Calculated properties

RPBE run on VS₂, sheet, on the lattice of TaS2 finished: conduction band minimum below the vacuum level = 5.80 eV
AM05 run on rhombohedral W₂Rh₂C (space group R-3m) finished: calculated bandgap energy = 0.00 eV